{"formula": "4H-SiC", "sg": "P63mc", "case": "S on C's site next to Ti on Si's site, 4H polytype, charge +1, spin 1/2, on the quasi-cubic site of C and the quasi-cubic site of Si, about Cs symmetry, nucleus: Si with 3 C at 1.84 to 1.85 Å and 1 S at 2.17 Å, 3.78 Å from the atom with the most spin, mean of 2 alike", "xc": "DD-PBE0 on HSE06 geometries", "remark": "not fully relaxed", "integrated spin magnetization in the atom's Voronoi volume [electrons]": 0.013}
{"formula": "diamond cubic Si", "sg": "Fd-3m", "case": "Au on Si's site next to Sb on Si's site, charge -1, spin 1/2, about Cs symmetry, nucleus: Si with 4 Si at 2.32 to 2.36 Å, 3.84 Å from the atom with the most spin, mean of 2 alike", "xc": "HSE", "integrated spin magnetization in the atom's Voronoi volume [electrons]": 0.017, "l = 0 projected spin population in the atom's PAW sphere [electrons]": 0.002, "PAW-sphere p spin population of the atom [electrons]": 0.007}
{"formula": "monoclinic HfO2", "sg": "P21/c, No. 14", "case": "Cu–La defect pair (Cu(i)–La(Hf)), charge -1, spin 1/2, about C1 symmetry, nucleus: Hf with 7 O at 2.08 to 2.25 Å and 1 Cu at 2.59 Å, 2.59 Å from the atom with the most spin", "xc": "HSE", "remark": "this charge is never the stable one", "integrated spin magnetization in the atom's Voronoi volume [electrons]": 0.125, "l = 0 projected spin population in the atom's PAW sphere [electrons]": 0.001, "PAW-sphere p spin population of the atom [electrons]": 0.003, "d-orbital spin population in the atom's PAW sphere [electrons]": 0.111}
{"formula": "hexagonal La2O3", "sg": "P-3m1", "case": "Ge on La's site next to Ge on La's site, charge -1, spin 1/2, about C1 symmetry, nucleus: La with 7 O at 2.30 to 2.93 Å, 3.82 Å from the atom with the most spin", "xc": "r2SCAN on HSE06 geometries", "remark": "this charge is never the stable one", "integrated spin magnetization in the atom's Voronoi volume [electrons]": 0.007}
{"formula": "monoclinic O2Zr", "case": "vacancy–Al defect pair (Va(O)–Al(Zr)), charge 0, spin 1/2, on the O site with 3 Zr at a mean 2.09 Å, about C1 symmetry, nucleus: Zr with 6 O at 2.04 to 2.29 Å, 3.45 Å from the atom with the most spin", "xc": "HSE", "integrated spin magnetization in the atom's Voronoi volume [electrons]": 0.254, "l = 0 projected spin population in the atom's PAW sphere [electrons]": 0.021, "PAW-sphere p spin population of the atom [electrons]": 0.005, "d-orbital spin population in the atom's PAW sphere [electrons]": 0.106, "f-orbital spin population in the atom's PAW sphere [electrons]": 0.001}
{"formula": "HfZrO4", "sg": "Pc", "case": "Al on Zr's site next to Y on Zr's site, polar orthorhombic phase, Hf and Zr in alternate (001) planes, charge -1, spin 1/2, about C1 symmetry, nucleus: Hf with 7 O at 2.03 to 2.30 Å, 2.3 Å from the atom with the most spin", "xc": "HSE", "remark": "this charge is never the stable one", "integrated spin magnetization in the atom's Voronoi volume [electrons]": -0.007, "d-orbital spin population in the atom's PAW sphere [electrons]": -0.006}
{"formula": "beta-Ga2O3", "sg": "C2/m", "case": "N on O's site next to S on O's site, charge 0, spin 1/2, on the O site with 3 Ga at a mean 1.91 Å and the O site with 3 Ga at a mean 1.87 Å, about C1 symmetry, nucleus: S with 3 Ga at 2.19 to 2.28 Å, part of the defect, 3.21 Å from the atom with the most spin", "xc": "r2SCAN on HSE06 geometries", "remark": "this charge is never the stable one", "integrated spin magnetization in the atom's Voronoi volume [electrons]": 0.027}
{"formula": "C-type O3Y2", "case": "H–vacancy defect pair (H(i)–Va(Y)), charge -1, spin 1/2, on the Y site with 6 O at a mean 2.28 Å, about C1 symmetry, nucleus: Y with 6 O at 2.21 to 2.35 Å, 2.34 Å from the atom with the most spin", "xc": "r2SCAN on HSE06 geometries", "remark": "this charge is never the stable one", "integrated spin magnetization in the atom's Voronoi volume [electrons]": -0.009}
{"formula": "GaP", "case": "vacancy–Zn defect pair (Va(P)–Zn(Ga)), charge +1, spin 1/2, about C3v symmetry, nucleus: Ga with 4 P at 2.36 to 2.39 Å, 3.7 Å from the atom with the most spin, mean of 3 alike", "xc": "HSE", "remark": "this charge is never the stable one", "integrated spin magnetization in the atom's Voronoi volume [electrons]": 0.008, "l = 0 projected spin population in the atom's PAW sphere [electrons]": 0.002, "PAW-sphere p spin population of the atom [electrons]": 0.004, "d-orbital spin population in the atom's PAW sphere [electrons]": 0.002}
{"formula": "zinc-blende Si0.5Ge0.5", "sg": "F-43m, No. 216", "case": "vacancy–Sn defect pair (Va(Si)–Sn(Ge)), an ordered alloy, charge 0, spin 1, about C3v symmetry, nucleus: Si with 4 Ge at 2.39 to 2.41 Å, 2.4 Å from the atom with the most spin, mean of 6 alike", "xc": "r2SCAN on HSE06 geometries", "remark": "the ground state is unsure; probably depends on the cell's size", "integrated spin magnetization in the atom's Voronoi volume [electrons]": 0.037}
{"formula": "β-N4Si3", "sg": "P63/m, No. 176", "case": "P–Hf defect pair (P(Si)–Hf(Si)), charge 0, spin 1/2, about C1 symmetry, nucleus: Si with 4 N at 1.72 to 1.78 Å, 2.88 Å from the atom with the most spin", "xc": "HSE", "remark": "this charge is never the stable one", "integrated spin magnetization in the atom's Voronoi volume [electrons]": 0.146, "l = 0 projected spin population in the atom's PAW sphere [electrons]": 0.002, "PAW-sphere p spin population of the atom [electrons]": 0.024, "d-orbital spin population in the atom's PAW sphere [electrons]": 0.025}
{"formula": "alpha-quartz O2Si", "case": "Tc-for-Si substitution, charge -1, spin 2, about C2 symmetry, nucleus: Si with 4 O at 1.57 to 1.63 Å, 3.29 Å from the atom with the most spin, mean of 2 alike", "xc": "PBEsol on HSE06 geometries", "integrated spin magnetization in the atom's Voronoi volume [electrons]": 0.018}
{"formula": "alpha-Al2O3", "sg": "R-3c, No. 167", "case": "Ir in an interstitial position, charge 0, spin 1/2, about C1 symmetry, nucleus: Al with 5 O at 1.80 to 2.02 Å, 2.4 Å from the atom with the most spin", "xc": "HSE", "remark": "this charge is never the stable one", "integrated spin magnetization in the atom's Voronoi volume [electrons]": -0.010, "l = 0 projected spin population in the atom's PAW sphere [electrons]": -0.002, "PAW-sphere p spin population of the atom [electrons]": -0.003, "d-orbital spin population in the atom's PAW sphere [electrons]": -0.001}
{"formula": "C", "sg": "Fd-3m, No. 227", "case": "substitutional W, charge -1, spin 1/2, about D2d symmetry, nucleus: C with 4 C at 1.52 to 1.54 Å, 5.06 Å from the atom with the most spin, mean of 4 alike", "xc": "r2SCAN on HSE06 geometries", "integrated spin magnetization in the atom's Voronoi volume [electrons]": 0.002}